DFT results

[r2SCAN+rVV10] Ir(111) with a quarter monolayer of O adsorbed at fcc hollows in a (2×2) pattern, surface Ir atom (bonded to O and 9 Ir, and to O of the adsorbate; 1.2 Å below the adsorbate-free surface's top heavy atom; one of 4 alike) beside reacted O3 (split into O2 (on Ir) and O (on Ir)), coverage 0.98 per nm² (remark: other products may be lower): bond length Ir-O = 2.05 Å, shortest bond length Ir-Ir = 2.64 Å, longest bond length Ir-Ir = 2.87 Å, bond length Ir-O (to the adsorbate) = 2.04 Å